crystal, space group, functional, net spin moment [μ_B/atom]
Cr4MoV3, Pmmm, r2SCAN, 0.25